Crystal	Symmetry	Case	Functional	Remark	Result
polar orthorhombic HfO2	Pca21	complex of a silicon substitutional on hafnium and a silicon substitutional on hafnium, charge +1, spin 1/2, about C1 symmetry, nucleus: Hf with 7 O at 2.09 to 2.26 Å, 3.71 Å from the atom with the most spin	DFT-HSE06	a lower, rearranged state exists; the electron may be partly the host's own	Voronoi spin population of the atom 0.000 electrons; d contribution to the site's PAW-sphere spin magnetisation -0.001 electrons
anatase TiO2 with 1 Gd for Ti and 1 F for O in 16 formula units	-	lowest arrangement found, stress-free, space group Pm, the ideal anatase cell's axes a ≤ b	PBEsol on r²SCAN+rVV10 geometries	not checked against measurements; functionals give different space groups	average oxygen Born charge along a -3.05 e; average O Born charge Z* parallel to b -3.21 e; mean O Born charge Z* parallel to the c axis -2.81 e; average fluorine Born charge along a -3.53 e; average F Born charge Z* parallel to b -0.88 e; mean F Born charge Z* parallel to the c axis -0.91 e
clean (10-10) surface of InN	-	reaction SiH4(g) → SiH3* + H* (dissociative adsorption; SiH3 goes to the In atom and H to the N atom) at two top atoms that face each other across a trough (bare In and bare N), 1.61 nm² surface cell	r²SCAN+rVV10	not checked against measurements; other bonds change too; the product isn't quite the equation's	energy change on going from the separated reactants to the product -1.02 eV
Mn diffusion along the coincidence interface of Ru(0001) with Ti-terminated TiN(111)	-	matched at 16:13 surface cells, rotated by 13.9°, TiN strained by 0.3% and 0.3%	DFT-r2SCAN	this method missed its lab check; an idealized interface	activation energy Q for diffusion parallel to [2-1-10], incl. any defect formation 3.96 eV; activation energy Q for diffusion parallel to [01-10], incl. any defect formation 3.96 eV; activation energy in the easiest direction minus the bulk value -1.02 eV; effective boundary activation energy with segregation, Qgb + E_seg, minus the bulk activation energy (lowest-Q direction) -1.15 eV
bare (001) face of tetragonal-phase SrTiO3, terminated by a TiO2 plane	-	etch step SOCl2(g) → 2 Cl (each on 1 Ti) + SO (on 2 O and 1 Ti) (SOCl2 breaking its S-Cl bond), 1.21 nm² surface cell	ωB97M-V//r²SCAN+rVV10	not checked against measurements	energy change from the separated reactants to the product -4.20 eV
polar orthorhombic (space group No. 29) ZrO2 with Ca on 3.12% of cation sites, compensating V_O on 1.56% and uncompensated V_O on 3.12% of O sites	-	zero external stress, random alloy modelled by one Zr31CaO61 SQS	DFT-r2SCAN	not checked against measurements	calculated VBM–CBM gap (counting any defect levels) 1.5 eV
bare MgO(100)	-	C atom (bonded to H and 2 C, and to Mg of the surface) of intact adsorbed hexafluoroacetylacetone (enol), coverage 0.71 per nm²	r²SCAN ΔSCF on r²SCAN+rVV10 geometries	its lab check passed, but had no case like this; at best metastable, as a reacted form is lower; a bond of the surface opens	EB(C 1s) (adsorbate-free surface E_vac = 0, calibrated to one experimental line) 288.59 eV
amorphous In-Ga-Zn oxide (In:Ga:Zn = 1:3:2)	-	O atom (neighbours Ga at 1.80 Å (which has 5 O), Zn at 2.00 Å (5 O), In at 2.12 Å (5 O); 3.04 Å from the defect) at an O vacancy (charge +2; the missing O was bonded to 2 Ga and 1 Zn; nearest metals Ga at 1.9 Å, Zn at 2.1 Å, Ga at 2.6 Å, Ga at 3.2 Å and Zn at 3.3 Å)	HSE06 on r²SCAN geometries	such values missed their lab check; a learned potential made the glass	¹⁷O quadrupole coupling constant (C_Q) 6.29 MHz; EFG tensor asymmetry 0.66
Mo	Im-3m	cleavage through a sheet of interstitial B in the (100) plane, boron sheet concentration 2.52/nm², equivalent to 1 in every 4 primitive planar cells, neutral supercell, split at an interlayer distance of 1.58 Å	DFT-r2SCAN	not checked against measurements; r2SCAN probably overstates the clean faces' magnetism	relaxed ΔW_sep per B atom (bulk-to-surface E_seg, negative if embrittling) -2.79 eV; relative change in relaxed W_sep vs. the pure crystal -16.5 %; ideal work of separation to form two relaxed surfaces 5.68 J/m2
theta-Al2O3	C2/m	vacancy of O next to a vacancy of O, charge -1, spin 1/2, on the O site with 3 Al at a mean 1.83 Å and the O site with 3 Al at a mean 1.79 Å, about C1 symmetry, nucleus: Al with 3 O at 1.79 to 1.84 Å, 3.15 Å from the atom with the most spin	PBEsol on HSE06 geometries	the isotropic part lacks core polarization	²⁷Al Fermi contact coupling A_iso 288 MHz; ²⁷Al dipolar hyperfine coupling b (A∥ = a_iso + 2b) 12.0 MHz
NH3-promoted aqueous-phase hydrolysis of the Ge-Si linkage in the GeH(SiH3)(OH)-SiH3 cluster representing SiGe	-	extra explicit waters: 3, etchant: 1 M, mechanism: associative	ωB97M-V/C-PCM//B3LYP-D4	this method missed its lab check; in ωB97M-V/SMD it lies below a neighboring minimum, so is no barrier from that side	Gibbs energy of activation for TS1 measured from the separated reactants (Ge-O formation and H transfer, 25 °C) 45.3 kJ mol⁻¹
gas-phase dissociative ionization e⁻ + Hf(OMe)4(py) → Hf(OMe)4 + pyridine⁺ + 2 e⁻	-	py: pyridine	ωB97M-V//ωB97X-D3(BJ)	not checked against measurements	thermodynamic threshold energy at 0 K 9.79 eV
wurtzite ZnO(10-10) fluorinated to 11.9 F/nm²	-	C atom (bonded to 3 H and O) of intact adsorbed MeOH, surface coverage 0.75 nm⁻²	HSE06 ΔSCF on r²SCAN+rVV10 geometries	not checked against measurements; the surface is metastable, as it has a lower form	C 1s ΔBE vs. C bonded to 3 H and O in MeOH gas 0.12 eV
rutile (TiO2)	-	iridium substitutional on titanium, charge +3, spin 1, about D2h symmetry, nucleus: Ti with 6 O at 1.91 to 2.09 Å, 3.65 Å from the atom with the most spin, mean of 4 alike	r²SCAN on HSE06 geometries	not checked against measurements; the ground state is unsure	quadrupole coupling constant eQV_zz/h for titanium-47 -22.1 MHz
ReCl5 + Zn(C2H5)2 → Re(C2H5)Cl4 + Zn(C2H5)Cl TS (ligand exchange, gas phase)	-	on the triplet surface	ωB97X-V	-	modulus of the imaginary frequency ω‡ 59 cm-1; overall charge on the first reactant's atoms by Hirshfeld (stockholder) partitioning 0.07 e; net spin population on the first reactant fragment 1.99
Cu	Fm-3m	Nb on Cu's site at the 1/2⟨110⟩ 60° dislocation, Burgers vector 1/2⟨110⟩, line along ⟨110⟩, glide plane (111), one defect per 7.6 Å of line	DFT-PBEsol	-	shortest interatomic distance to Nb at the core 2.54 Å; Loewdin partial charge of the niobium atom at the dislocation core -0.49 e; lowest-energy site to core center distance 3.5 Å; percentage excess in Voronoi volume at its preferred site in the pristine core 5.9 %